Computed values

Compound  Space group  Case  Method  Remark  Result
tungsten (W)  Im$\bar{3}$m, #229  substitutional Co (CoW)  DFT (r2SCAN)  -  Bader charge of Co -0.10 e; magnetic moment of Co 1.88 μB; relaxation volume -3.3 Å³; shortest Co-W distance 2.74 Å
Ir(111) with one fcc-bound O atom per four top-layer Ir atoms (2×2 periodicity)  -  C atom (in C5H4N; bonded to H and 2 C; one of 3 alike) of reacted pyridine (split into C5H4N (on Ir and O) and H (on Ir)), adsorption density 0.98 nm⁻²  r²SCAN ΔSCF on r²SCAN+rVV10 geometries  its lab check passed, but had no case like this; other products may be lower  core-level C 1s binding energy (from the Fermi level, calibrated to one measured line) 283.89 eV
polar o-Hf$_{0.5}$Zr$_{0.5}$O$_{2}$ co-doped on the cation sublattice with Y (6.25%) and Ta (6.25%)  -  zero external stress, one Hf$_{14}$Zr$_{14}$Y$_{2}$Ta$_{2}$O$_{64}$ SQS supercell, one domain, index 1 for the long axis and 3 for the polar axis, pointing along P relative to fluorite  DFT (r2SCAN)  not checked against measurements  piezoelectric constant e33 -1.41 C/m²; piezoelectric constant e31 -2.00 C/m²; piezoelectric constant e32 -1.65 C/m²; piezoelectric constant e15 -0.31 C/m²; piezoelectric constant e24 0.70 C/m²
amorphous In-Ga-Zn oxide (In:Ga:Zn = 1:3:6)  -  O atom (neighbours Ga at 1.88 Å (which has 4 O), Zn at 2.02 Å (4 O), Zn at 2.03 Å (5 O), Zn at 2.05 Å (4 O)), defect-free, quenched sample 2, 1 eV broadening, energy scale calibrated to ZnO's measured peak  r²SCAN with half a core hole  not checked against measurements; a learned potential made the glass  peak cross-section of the O K-edge absorption (1st of 2 peaks) 1.28 Mb; peak cross-section of the O K-edge absorption (2nd of 2 peaks) 0.64 Mb
the gas-phase reaction HCl + Si(NH2)4 → NH3 + SiCl(NH2)3  -  second reactant: a molecular model of an amino group; surface modeled: silicon nitride  ωB97M-V//ωB97X-D3(BJ)  not checked against measurements  transition-state enthalpy at 298 K (relative to the separated reactants, singlet path, step 1 of 2) -38.7 kJ/mol
S substituting for Si at the coincidence interface of Si-terminated NiSi2(111) with Ti-terminated TiN(111)  -  Γ = 1/0.88 atoms/nm², 7:12 interface supercell, twisted by 10.9°, TiN lattice strained -2.8% and -2.8%  DFT (r2SCAN)  this method missed its lab check; an idealized interface, with no sites tried inside the TiN; the conductor would break within itself first  Rice-Wang change in the work of separation per solute atom (negative if embrittling) (solute on the NiSi2 fracture surface) -0.10 eV; change in the work of separation per area (solute on the NiSi2 fracture surface) -0.02 J/m²
Si (Fd-3m) with B on 1.56% of the Si sites (7.7×10²⁰ cm⁻³)  -  periodic array of neutral dopants, at the undoped r2SCAN lattice, site symmetry -43m  DFT (r2SCAN)  not checked against measurements  mean nearest-neighbor distance of B 2.093 Å; displacement of B from the lattice site 0.00 Å; mean nearest-neighbor distance of the replaced atom in the undoped host 2.357 Å
hydroxylated (001) face of anatase-phase TiO$_{2}$ bearing 4.7 terminal OH groups per square nanometer  -  Cl atom (in Cl3Hf; bonded to Hf; Cl-Hf 2.34 Å) of the adsorbed product of the step O-H* + HfCl4 → O-HfCl3* + HCl, adsorption density 0.78 nm⁻²  HSE06 ΔSCF on r²SCAN+rVV10 geometries  its lab check passed, but had no case like this; the real surface's full reconstruction is left out; the product may have lower forms  core-level Cl 2p3/2 binding energy (from the vacuum level of the adsorbate-free surface, calibrated to one measured line) 204.58 eV
polar orthorhombic (Pca21) ZrO2 with Yb on 18.8% of the cation sites and compensating vacancies on 4.69% of the O sites  -  stress-free, one quasi-random Zr26Yb6O61 cell, single domain, axis 1 the long one and 3 along the polarization as counted from fluorite  r²SCAN+rVV10  not checked against measurements; the polar phase is strongly distorted  elastic constant C11 324 GPa; elastic constant C22 395 GPa; elastic constant C33 374 GPa; elastic constant C23 131 GPa; elastic constant C13 93 GPa; elastic constant C12 130 GPa
P21/c HfO$_{2}$ with 3.12% of the cations replaced by Ca, charge-balanced by O vacancies at 1.56% site concentration  -  ε$_{xx}$ = ε$_{yy}$ = +2% referred to the polar phase's (111) plane, this phase's own lowest-energy orientation, one SQS realization, Hf$_{31}$CaO$_{63}$  HSE06 on r²SCAN+rVV10 geometries  not checked against measurements  highest filled level relative to the polar Pca21 film's (aligned at the anions) -0.11 eV; lowest empty level relative to the polar Pca21 film's (aligned at the anions) -0.07 eV
Mg substituting for Cu at the (211) twin boundary in θ-CuAl2  -  most stable site, one solute atom per 0.74 nm²  DFT (r2SCAN)  a lower, rearranged form isn't counted  shortest Mg-Cu distance from the solute 2.42 Å; shortest Mg-Al distance from the solute 2.71 Å; Bader charge of the Mg solute 1.55 e; Voronoi volume of the Mg solute 14.2 Å³
O vacancy occupied by a single H atom in amorphous In-Ga-Zn-O (In:Ga:Zn = 2:1:1)  -  -  HSE06 (relaxed in HSE06)  a learned potential made the glass; not checked against measurements  standard deviation over sites of the reaction energy per H of filling the vacancy from H2 gas (charge 0 when empty and +1 when filled, Fermi level at the conduction band minimum) 0.32 eV; standard deviation over sites of the reaction energy per H of filling the vacancy from H2 gas (charge +2 when empty and +1 when filled, Fermi level at the conduction band minimum) 0.38 eV
a free-standing (001) film of 8 cation layers cut from tetragonal (P42/nmc) Hf0.5Zr0.5O2  -  indexed on a 3.6 × 3.6 × 5.2 Å cell, Hf and Zr in alternate planes, in-plane lattice relaxed, with areas as cut, bare  HSE06 on r²SCAN+rVV10 geometries  not checked against measurements  energy of the crystal that it was cut from relative to the bulk monoclinic (P21/c) phase 124.3 meV per cation
Mo(110) (bare) versus SiOCH, represented by methylated amorphous SiO$_{2}$ with 2.8 Si–CH$_{3}$ and 1.4 OH per nm²  -  initial uptake of Mo(C6H6)2 with no inhibitor, precursor partial pressure 10 Pa  transition-state theory on optB88-vdW//r²SCAN+rVV10 (no better than guessing on published processes)  r2SCAN+rVV10 missed its lab check on sticking probabilities; first steps on ideal surfaces, not a film's selectivity; one patch of a glass that a learned potential made; the limits are for a further step that takes 1 s or no time; the slab may have a lower form; this approach missed its lab check on selectivity; uptake on Mo(110) may be too high; uptake on SiOCH may be too low  lower limit of log10 of the uptake rate on Mo(110) over that on SiOCH (250 °C) 9.0; lower limit of log10 of the uptake rate on Mo(110) over that on SiOCH (350 °C) 8.3; upper limit of log10 of the uptake rate on Mo(110) over that on SiOCH (250 °C) 11.8; upper limit of log10 of the uptake rate on Mo(110) over that on SiOCH (350 °C) 12.7
tetragonal (P42/nmc) Hf0.5Zr0.5O2 with Y on 3.12% of the cation sites, Gd on 3.12% of the cation sites and compensating vacancies on 1.56% of the O sites  -  stress-free, one quasi-random Hf15Zr15YGdO63 cell  hybrid DFT (HSE06)  the same calculation in r2SCAN+rVV10 missed its lab check  mean static permittivity (at fixed strain) 51.7; lowest principal static permittivity (at fixed strain) 20.8; middle principal static permittivity (at fixed strain) 61.9; highest principal static permittivity (at fixed strain) 72.3
bixbyite indium oxide  -  F–H complex ($\mathrm{F_{i}}$–$\mathrm{H_{i}}$), charge +1, spin 1/2, about C1 symmetry, nucleus: H with 1 O at 0.98 Å, part of the defect, 7.44 Å from the atom with the most spin  PBEsol on HSE06 geometries  the defect's images may have set the spin's place  isotropic ¹H hyperfine coupling a -0.03 MHz; axial ¹H hyperfine coupling b (A∥ = a + 2b) 0.39 MHz; net spin on the atom (in its Voronoi cell) 0.000 electrons
pristine am-InGaZnO$_{4}$ surface  -  N atom (in C6H15InN; bonded to 3 C and In) of reacted (3-dimethylaminopropyl)dimethylindium (split into C6H15InN (on O) and CH3 (on In)), adsorption density 0.86 nm⁻²  PBEsol ΔSCF on r²SCAN+rVV10 geometries  not checked against measurements; one small patch, and a learned potential made the glass; other products may be lower  core-level N 1s binding-energy shift (relative to N bonded to 3 C and In in gaseous InMe2(dmp)) 0.18 eV
wurtzite GaN  P63mc  Sr on Ga's site, net spin 2 μB at charge +1 and 1 μB at charge 0  hybrid DFT (HSE06)  such values missed their lab check  effective phonon energy (charge +1, along the +1/0 configuration coordinate) 27 meV; relaxation energy (charge 0, from the geometry of charge +1) 0.58 eV; Huang Rhys factor (charge 0, from the geometry of charge +1) 17; effective phonon energy (charge 0, along the +1/0 configuration coordinate) 29 meV
surface reaction H$_{2}$* + Cl* → HCl* + H* on the Al/Sc-terminated Al$_{3}$Sc(111) surface  -  -  harmonic transition-state theory on r²SCAN+rVV10//rev-vdW-DF2  the same calculation in rev-vdW-DF2 missed its lab check on barriers  log10 of the forward rate constant in s⁻¹ (200 °C, per site at unit coverages) -1.0; log10 of the forward rate constant in s⁻¹ (300 °C, per site at unit coverages) 1.3; log10 of the forward rate constant in s⁻¹ (400 °C, per site at unit coverages) 2.9; log10 of the backward rate constant in s⁻¹ (300 °C, per site at unit coverages) 10.8
reaction tmeda* → CH3N(CH3)CH2CHN(CH3)CH3* + H* on Co(0001)  -  tmeda: tetramethylethylenediamine  RPBE//rev-vdW-DF2  not checked against measurements  reaction energy (each species adsorbed separately) 0.01 eV
polar o-HfO$_{2}$ co-doped on the cation sublattice with In (12.5%) and Nb (12.5%)  -  fully relaxed Hf$_{24}$In$_{4}$Nb$_{4}$O$_{64}$ supercell, one special quasi-random structure  r²SCAN+rVV10  -  effective coordination number of O 3.3; mean bond length of O 2.119 Å
SiH(NMe2)3 adsorbed on Si(111), with one H on each top Si atom  -  molecular adsorption, coverage 0.87 nm⁻²  RPBE-D3//r²SCAN+rVV10  not checked against measurements  adsorption energy (negative if bound) -0.48 eV
TaC  Fm-3m  Cl migration by the interstitial mechanism, at rest Cl takes a site of C and pushes that atom out, under 1 bar each of HCl and H2, as if the solution stayed dilute and no compound formed  r²SCAN + harmonic transition-state theory  not checked against measurements; the small cell strains the interstitial, raising its energy; the small cell strains the saddle, raising its energy; a lower path may have been missed  log10 of the permeability in atoms/(m s) (100 °C) -155.2; log10 of the permeability in atoms/(m s) (400 °C) -78.4; log10 of the permeability in atoms/(m s) (800 °C) -42.8
gas-phase reaction AsH2(OSiMe3) → AsH2 + OSiMe3  -  -  a collision-limit estimate on ωB97M-V//PBE0-D3(BJ)  not checked against measurements  log10 of an upper bound on the high-pressure rate constant in s⁻¹ (200 °C) -18.1; log10 of an upper bound on the high-pressure rate constant in s⁻¹ (300 °C) -11.8; log10 of an upper bound on the high-pressure rate constant in s⁻¹ (400 °C) -7.3
Zn-Mo co-doped wurtzite AlN with 6.25% Zn and 2.08% Mo on the cation sites  -  fully relaxed Al$_{44}$Zn$_{3}$MoN$_{48}$ supercell, one special quasi-random structure  DFT (LDA)  the same calculation in r2SCAN+rVV10 missed its lab check  electromechanical coupling kt² 8.4 %
gaseous RuBr3⁺  -  triplet, cation of: ruthenium tribromide  PBE0-D3(BJ)//ωB97X-D3(BJ)  a ground state's spin is unsure  electronic energy of the quintet relative to the triplet -0.02 eV
zirconium (Zr)  P6$_{3}$/mmc, #194  Be replacing Zr at the I$_{2}$ fault, (0001) plane,  DFT (r2SCAN)  this method missed its lab check  change in the fault energy per 1% of sites (estimated for a dilute random solution) -10.1 mJ/m²
pristine Mo(110)  -  inhibitor layer of octylphosphonic acid (bound by OctPO3H2 → PC8H18O3* + ½ H2), surface cell area 1.54 nm²  RPBE//r²SCAN+rVV10  r2SCAN+rVV10 missed its lab check on layers' densities and losses; its electronic state is in doubt  reaction energy per added molecule (from 5.9 to 6.5 per nm²) 14.54 eV
Y,Gd-codoped m-Hf$_{0.5}$Zr$_{0.5}$O$_{2}$ (P21/c), 6.25% Y and 6.25% Gd per cation site, compensating V_O on 3.12% of O sites  -  fully relaxed Hf$_{14}$Zr$_{14}$Y$_{2}$Gd$_{2}$O$_{62}$ supercell, one special quasi-random structure  hybrid DFT (HSE06)  not checked against measurements; 4f levels left out  theoretical band gap (counting any defect levels) 5.23 eV
In/Ta-codoped Hf$_{0.5}$Zr$_{0.5}$O$_{2}$ in the antipolar Pbca phase, 12.5 cation% In and 12.5 cation% Ta  -  fully relaxed Hf$_{12}$Zr$_{12}$In$_{4}$Ta$_{4}$O$_{64}$ supercell, one special quasi-random structure  DFT (r2SCAN)  not checked against measurements  energy relative to the polar Pca21 phase -10.5 meV per formula unit
aluminum nitride (AlN)  -  C dopant on an Al site (CAl), charge -2, spin 1/2, about Cs symmetry, nucleus: N with 4 Al at 1.80 to 2.16 Å, 2.78 Å from the atom with the most spin  r²SCAN on HSE06 geometries  this charge is never the stable one  quadrupole coupling eQVzz/h of ¹⁴N -0.41 MHz; net spin on the atom (in its Voronoi cell) 0.048 electrons
amorphous SiO2 with 4.1 OH per nm²  -  band of the Si-C stretch of CH2 bonded to C and Si (mixed with the skeletal bend at Si bonded to C, two Cl and O; one mode per cell) at the reacting site after the step O-H* + Si(nPr)Cl3 → O-Si(nPr)Cl2* + HCl, 1.5 nm² cell  DFT (PBEsol)  not checked against measurements; one small patch, and a learned potential made the glass; the product may have lower forms  infrared intensity (per cell, field normal to the surface) 1.4 km/mol